We ran r2SCAN+rVV10 on Rb2US2Br2 (space group I4/mmm) and found that its density-of-states mass of conduction electrons is 6.0 mₑ, its electron effective density of states (Nc) at 300 K is 3.7e+20 per cm³, its energy difference from the first conduction band to the next with the same spin is 0.11 eV, its hole effective mass is 6.3 mₑ, its hole density-of-states effective mass is 5.6 mₑ and its 300 K effective density of valence-band states N$_{V}$ is 3.3e+20 per cm³.
When Sc$_{2}$Ni$_{3}$Pt$_{3}$ (space group Pmmm) is calculated with r2SCAN, the D(E$_{F}$) with spin-orbit interaction is 0.53 per eV per atom and the spin-orbit-corrected cohesive energy E$_{coh}$ is 5.44 eV per atom.
When Ti2Co4Ga3 (space group P-3m1) is calculated with r2SCAN, the ⟨q$_{Bader}$⟩(Ti) is 1.34 e, the ⟨q$_{Bader}$⟩(Co) is -0.57 e and the ⟨q$_{Bader}$⟩(Ga) is -0.13 e.
We ran r2SCAN on orthorhombic MnNiGe (space group Pnma) and found that its average Bader volume of Mn is 11.4 Å3, its average Bader volume of Ni is 12.4 Å3 and its average Bader volume of Ge is 15.7 Å3.
We ran r2SCAN+rVV10 on LaYSb (space group I4/mmm) and found that its reflectance (λ = 450 nm) is 39 %, its reflectance (λ = 550 nm) is 43 %, its reflectance (λ = 633 nm) is 49 % and its reflectance (λ = 650 nm) is 50 %.
We ran r2SCAN on VCoAl$_{2}$ (space group P4/mmm) and found that its V-3d N(E$_{F}$) per eV per V atom is 0.83, its Co-3d N(E$_{F}$) per eV per Co atom is 0.42 and its Al-3p N(E$_{F}$) per eV per Al atom is 0.099.
When Nb4Ru5Ir4 (space group I4/m) is calculated with r2SCAN, the ω$_{p}$ is 3.31 eV, the Fermi velocity v$_{F}$ (rms) is 3.20 ×10⁵ m/s, the resistivity–mean free path product (ρλ) is 15.9 ×10⁻¹⁶ Ω m², the lowest plasma frequency ω$_{p}$ is 2.86 eV, the largest intraband plasma frequency is 4.05 eV and the ρ × λ (best axis) is 10.2 ×10⁻¹⁶ Ω m².
We ran r2SCAN on TiV2Ir (space group P42/mmc) and found that its magnitude of m$_{s}$(Ti) with SOC is 0.26 μB.
We ran r2SCAN on Ca$_{5}$Ir (space group Pnma) and found that its ΔE$_{f}$ is -0.24 eV per atom.
We ran HSE06 on K$_{3}$Tm$_{2}$ScSe$_{6}$ (space group C2/m) (remark: 4f levels left out) and found that its calculated smallest valence-to-conduction band separation at the same k-point is 3.21 eV.
When ScNbSn (space group P4/nmm) is calculated with r2SCAN (remark: elastically unstable), the theoretical density is 6.55 g cm⁻³.
We ran r2SCAN+rVV10 on K6CoSe4 (space group P63mc) and found that its in-plane (ab) electron effective mass is 5.2 mₑ and its electron effective mass along [001] is 1.9 mₑ.